Formula  Space group  Case  Functional  Remark  Result
alpha-quartz SiO$_2$  P3$_2$21  B-N pair (B$_{\mathrm{Si}}$–N$_{\mathrm{O}}$), charge -1, spin 1/2, about C1 symmetry, nucleus: Si with 3 O at 1.63 Å and 1 N at 1.69 Å, 1.69 Å from the atom with the most spin  HSE06 hybrid DFT  the isotropic part lacks core polarization  principal ²⁹Si hyperfine value (smallest in size) 41.2 MHz; principal ²⁹Si hyperfine value (middle in size) 46.1 MHz; principal ²⁹Si hyperfine value (largest in size) 48.9 MHz
gas-phase dissociation OEt → HCHO + CH3  -  parent molecule: ethoxyl radical  CCSD(T)//ωB97X-D3(BJ)  not checked against measurements; a structure keeps a stray imaginary mode  bond dissociation energy at 0 K 0.46 eV
3C-SiC  F-43m  vacancy of C next to a vacancy of Si, 3C polytype, charge -1, spin 1/2, about Cs symmetry, nucleus: Si with 4 C at 1.83 to 1.91 Å, 1.83 Å from the atom with the most spin  PBEsol on HSE06 geometries  the isotropic part lacks core polarization  isotropic ²⁹Si hyperfine coupling a 19.9 MHz; axial ²⁹Si hyperfine coupling b (A∥ = a + 2b) 0.22 MHz
amorphous InGaZnO$_4$ (a-InGaZnO$_4$)  -  Ga atom (neighbours O at 1.86, 1.91, 1.93, 1.95 and 2.17 Å; nearest metal Ga at 2.76 Å), pristine structure from quench run 8  r2SCAN ΔSCF  not checked against measurements; a learned potential made the glass  core-level Ga 2p binding-energy shift (relative to its element's mean in the defect-free film) 0.27 eV
gas-phase dissociative electron attachment e⁻ + Ir(iPr-amd) → Ir⁻ + iPr-amd  -  iPr-amd: N,N'-diisopropylacetamidinato  PBE0-D3(BJ)//ωB97X-D3(BJ)  not checked against measurements  thermochemical threshold energy at 0 K 1.67 eV
romarchite (SnO)  -  Zr on the Sn site (Zr$_{\mathrm{Sn}}$)  DD-RSH-CAM  an unsure finite-size correction; a charge may not be stable; this method missed its lab check on levels  zero phonon line (electron capture at charge +2) 0.30 eV; relaxation energy (electron capture at charge +2) 0.28 eV; mean phonon energy (electron capture at charge +2) 56 meV; lower bound on the Huang Rhys factor (electron capture at charge +2) 5.1; classical barrier to nonradiative capture (electron capture at charge +2) 0.00 eV
Ti in place of one Ir atom 1.8 Å below the Ir(100) surface  -  -  rev-vdW-DF2  the real surface reconstructs, unlike this one  height of Ti above the clean surface's top atoms -1.77 Å; displacement of Ti from the lattice site 0.06 Å; distance from Ti to the nearest Ir 2.60 Å; Bader charge of Ti 1.45 e; largest displacement of a host atom 0.03 Å
Al diffusion in fcc Cu (bulk)  -  -  DFT (PBEsol)  the same calculation in r2SCAN missed its lab check  migration barrier of the pair of substitutional Al and a vacancy on Cu sites 0.78 eV